1. SrIrO6I [P312]: PBEsol+U volume 14.3 A^3/atom